Calculations on rhombohedral SrPu(BO₃)₂ (#148) with r2SCAN yield a hole mass (in the ab plane) of 5.7 m_e.
With r2SCAN, we obtain for tetragonal Mg₂TiRh₅B₂ (#127) a mean Bader charge (Mg) of 1.63 e, a mean Bader charge (Ti) of 1.46 e, a mean Bader charge (Rh) of -0.92 e and a mean Bader charge (B) of -0.05 e.
Calculations on hexagonal Nb₄C₂SbS (#187) with r2SCAN yield an interband ε2 (0.5 eV) of 75, an interband ε2 (0.75 eV) of 53, an interband ε2 (1 eV) of 49, an interband ε2 (1.25 eV) of 37, an interband ε2 (1.5 eV) of 35 and an interband ε2 (2 eV) of 19.
With r2SCAN, we obtain for trigonal Ba₃Cr₂H₁₂ (#164) a largest spin moment within a sphere of 2.08 μB.
With r2SCAN, we obtain for orthorhombic Cu₆ZnAl₅ (#71) a reflectance (450 nm) of 74 %, a reflectance (550 nm) of 71 %, a reflectance (633 nm) of 70 % and a reflectance (650 nm) of 70 %.
Calculations on orthorhombic K₂PO₃F (#62) with HSE06 yield a computed least direct gap of 6.41 eV and a computed band gap with spin-orbit coupling of 6.41 eV.
With r2SCAN, we obtain for triclinic RhSi₄P₄ (#1) a states at the Fermi level of 0.39 per eV per atom.
With r2SCAN, we obtain for orthorhombic Mg₅Rh₂Pt (#55) a resistivity times mean free path along worst axis of 19.6 ×10⁻¹⁶ Ω m².